Calculated properties

compound, symmetry, case, functional, remark, orientationally averaged effective hole mass (harmonic average) [mₑ]
InScAl2N4, Pm, on the lattice of InGaAl2N4, DFT (PBEsol), doubtful, 1.630
BaPbZr2O6, No. 38, at 9 GPa, DFT (r2SCAN), doubtful, 1.614
beta-Ge3N4, No. 176, +0.75% [1-100] uniaxial strain, DFT (PBE), doubtful, 6.155
ordered In0.5Sc0.5N, No. 123, -, DFT (LDA), doubtful, 0.498
TiSiC2, P3m1, -, LAK, -, 1.782
Mg2H2GeO5, No. 44, -, DFT (PBEsol), -, 5.834
K2PtBr4, No. 123, -, DFT (r2SCAN), doubtful, 3.674
SbTiNbO6, No. 2, (001)-plane biaxial strain: +1%, GLLB-SC, -, 1.304